DFT results

Calculations on triclinic SnInSe3 in P-1, #2 with PET-OMat-S (machine-learned potential) yield a bulk modulus of 21 GPa.
Calculations on Ti-site vanadium in macedonite (lead titanate) (1/8 substitution) with DD-RSH-CAM yield a calculated widest gap near the Fermi level of 3.919 eV, a calculated gap between filled and empty levels of 3.919 eV, a net spin moment of the cell of 1 μB and a largest spin moment on one atom of 0.828 μB.
With DFT-r2SCAN, we obtain for rhombohedral TlRbBr3 in R-3, #148 a lattice constant a of 8.381 Å and a lattice constant c of 19.04 Å.
With DFT-PBEsol, we obtain for neutral Ru on the Co site (next to 9 Co and 3 Ru) in trigonal NiCo2Ru in P3m1, #156 (calculated in a cell of 36 atoms) a density of states within about 0.4 eV of the Fermi level of 1.221 states/eV per atom, a spin polarisation near the Fermi level of -18.90 %, a net spin moment of the cell of 26.66 μB and a largest spin moment on one atom of 1.705 μB.
With DFT-PBEsol, we obtain for the (110) face of tetragonal NiRhMg4 in P4/mmm, #123 (11.0 Å slab) a density of states within about 0.2 eV of the Fermi level of 0.469 states/eV per atom.
Calculations on Al-site Sn (site 2 of 5) in tetragonal Al5Ni2Pt2Ru in P4mm, #99 (20% Sn substitution) with HISS yield a density of states within about 0.4 eV of the Fermi level of 0.255 states/eV per atom.
With DFT-r2SCAN, we obtain for neutral Hf on the Ta site (site 1 of 3) in monoclinic V4Ta3HfC8 in Pm, #6 (32 atoms per supercell, pure elements as reference) a formation energy of -0.60 eV.
With DFT-r2SCAN, we obtain for a neutral Cu interstitial in Zn3InFeO6 in R3m (33-atom cell) (remark: not the ground state) a density of states within about 0.4 eV of the Fermi level of 0.092 states/eV per atom, a spin polarisation near the Fermi level of -73.06 %, a net spin moment of the cell of 14.09 μB and a largest spin moment on one atom of 3.997 μB.